Computed values

formula  symmetry  system  theory  remark  net magnetic moment μ [μB/atom]
MnRh<sub>2</sub>WO<sub>8</sub>  P2/m, no. 10  -  PBEsol  doubtful: it relaxed to a cell whose proportions differ from the given one's by over 8%  0.21
BaSrFe2O6  P4/mmm  +6.75% shear strain between [001] and [100]  r2SCAN  -  0.78
Mo<sub>3</sub>Pt<sub>12</sub>Al  P4/mmm, no. 123  -  HSE06  -  0.35
Mn3CoRuGe3  P6322  -  PBEsol  -  1.18
CdCrSi<sub>4</sub>O<sub>10</sub>  P4/ncc, no. 130  lattice parameters set to MgCrSi<sub>4</sub>O<sub>10</sub> values  HSE06  -  0.25
Fe3Co2Al3  R3m  at 6 GPa  BEEF-vdW  -  0.42
Mn<sub>2</sub>SnPb<sub>3</sub>  Fmm2, no. 42  -  rev-vdW-DF2  -  0.91
Li<sub>3</sub>CrH<sub>6</sub>  C2/m, no. 12  -  PBEsol+SOC  -  0.30
Fe4PtMn3  C2/m  -  r2SCAN  -  2.53
CoIrAg<sub>14</sub>  Cmmm, no. 65  -  LDA  -  0.09
SrMnIrAs<sub>2</sub>  F222, no. 22  +1.6% axial strain in the [001] direction  r2SCAN  -  0.00
CrCo<sub>8</sub>  I4/mmm, no. 139  +0.8% axial strain in the [100] direction  PBEsol  doubtful  0.97
VHf<sub>3</sub>S<sub>4</sub>Te<sub>4</sub>  P3m1, no. 156  -  LDA  -  0.09
Co<sub>2</sub>PtPd  P4/nmm, no. 129  -  HSE06  -  1.18
Sc<sub>2</sub>FeZn<sub>4</sub>Ge<sub>2</sub>  I4/mmm, no. 139  lattice parameters set to Sc<sub>2</sub>FeAl<sub>4</sub>Ge<sub>2</sub> values  HSE06  -  0.27
SmNiO<sub>3</sub>  Pm-3m, no. 221  P4/mmm starting geometry  rVV10+U+SOC  -  1.19